ScZr5 (Cm) / r2SCAN-L / density of states within about 0.2 eV of the Fermi energy 0.797 states/eV per atom
RhSr2CdO5 (Immm, no. 71) / DFT (LDA) / density of states within about 0.2 eV of the Fermi energy 0.314 states/eV per atom